Crystal	Space group	System	Functional	Remark	Result
La6PAs5 (010)	#12	19.4 Å slab	r²SCAN	-	surface energy σ 1.21 J/m2
Ga2Al2BP5	Cm	-	SCAN	doubtful: it includes the strain energy of another functional's geometry	formation energy per atom -0.46 eV/atom
Ru2Ba3KO9	#164	-	GGA-PBEsol	not the ground state	density of states within about 0.4 eV of the Fermi energy 0.480 states/eV per atom; spin polarization ratio near the Fermi energy 44.62 %; maximum site-projected spin moment 1.118 μB
PtSrSb	#187	-	GGA-PBEsol	-	formation energy per atom -0.92 eV/atom
CrLiRb2I6	-	(10-10) surface slab, thickness ≈ 14 Å, indices referred to the ordered cell, Br substituted for the outermost I	GGA-PBEsol	-	net magnetization 0.30 μB/atom
Nb2Te	#129	neutral interstitial hydrogen, cell size N_atoms = 24	TASK	-	density of states within about 0.4 eV of the Fermi energy 0.558 states/eV per atom
AlYC	#63	germanium-on-aluminum substitution, 1/12 substitution	HISS+SOC	-	density of states within about 0.4 eV of the Fermi energy 0.136 states/eV per atom
theta-Al2O3	C2/m	neutral Al vacancy (4-fold site), 30-atom cell	mBJ	-	M_tot per cell 3 μB; maximum site-projected spin moment 0.770 μB